ordered Sn0.5Si0.5O2 (P-3m1) by SCAN → electron effective mass 0.49 m₀
Sr2TlAsI2 (P-6m2) by PBE → formation energy from the elements -1.2 eV per atom